Simulation summary

At the DFT (LDA) level, BaSr7Zn4S12 (space group Pm) (remark: doubtful: it includes the strain energy of another functional's geometry) shows a Sr2ZnS3–Ba2ZnS3 mixing energy (Pnma endmembers as reference) of 0.780 meV/atom.